Computed values

PBE0-D3(BJ)//ωB97X-D3(BJ) predicts that gaseous PHCl2 (name: dichlorophosphine) has an ionisation energy (vertical) of 10.04 eV.
HISS gives N on O's site in amorphous In-Ga-Zn oxide (In:Ga:Zn = 5:1:6) (at an O site originally bonded to Zn at 1.94 Å, Zn at 1.97 Å, Zn at 2.03 Å, In at 2.10 Å) (remark: a learned potential made the glass; not checked against measurements, and a related check on crystals missed; one site in one model) an energy of reaction of ½N2 with the oxygen vacancy of charge 0 to give a filled site of charge -1 (Fermi level at the bottom of the conduction band, negative if energetically favourable) of 0.53 eV and an energy of reaction of ½N2 with the oxygen vacancy of charge +2 to give a filled site of charge -1 (Fermi level at the bottom of the conduction band, negative if energetically favourable) of 0.45 eV.
r2SCAN+rVV10 predicts that CH2 on an otherwise clean Mo(110) surface (molecular adsorbate, areal density 0.89 nm⁻²) has a surface distortion energy of 0.09 eV, an adsorbate distortion energy of 0.51 eV, an interaction energy (E_int) of the distorted fragments, adsorbate and surface of -5.41 eV, a nonlocal dispersion component of E_ads of -0.17 eV, an adsorption ΔZPE of 0.10 eV and a maximum harmonic frequency of the adsorbate of 3020 1/cm.
DFT-PBEsol gives gallium on the carbon site in 4H-carborundum in P63mc (4H structure, defect on C_h with net charge +1 and 2 unpaired electrons) (remark: its small supercell probably lowers the symmetry; from a small supercell, whose images affect the defect strongly; sensitive to a small gap between the defect's levels) a k_stretch(Ga–Si) for the nearest Si of 14.6 eV/Å², a Ga–Si stretching force constant for the 2nd to 3rd nearest Si atoms of 10.2 eV/Å² and a bond-stretching force constant k between Ga and its 4th closest Si atom of 11.1 eV/Å².